Calculated properties

We ran LDA on AlCu2Rh (space group I4/mmm) and found that its calculated band gap is 0.00 eV.
When K2MgGeO4 (space group I-4) is calculated with r2SCAN, the hole mass (harmonic mean over directions) is 3.584 m_e.
When Sr2ZnCuO4 (space group Amm2) is calculated with HISS, the largest spin moment on one atom is 0.772 μB and the energy of mixing from SrZnO2 and SrCuO2 in the Cmcm structure is -4.534 meV/atom.
We ran BEEF-vdW on AuInNi2Sn2 (space group P-4m2) and found that its density of states within about 0.2 eV of the Fermi level is 0.533 states/eV per atom.
We ran PBEsol on InRu2Y3 (space group P4/mmm) and found that its volume is 21.2 Å³/atom.
When Ca2Cl5Rb (space group Immm) is calculated with HSE06, the calculated band gap is 6.21 eV.
When ordered HgSn0.5Si0.5As2 (space group I-42m) is calculated with r2SCAN+SOC, the volume is 26.1 Å³/atom.
We ran PBEsol+DMFT on NiPdSi4 (space group P4/mmm) and found that its calculated band gap is 0.00 eV.
When Al5PAs3Sb (space group Imm2) is calculated with r2SCAN0, the calculated smallest direct gap is 2.728 eV.
When NbPd4 (space group I4/m) (-1.5% biaxial strain in the (001) plane, other dimensions held) is calculated with HSE06 (remark: without LO-TO splitting), the highest zone-center phonon frequency is 218 cm-1.
We ran r2SCAN on K2Li4BiSb (space group Pmm2) and found that its volume is 28.3 Å³/atom.
We ran HSE06 on RhCo2Sn (space group P4/mmm) and found that its calculated band gap is 0.00 eV.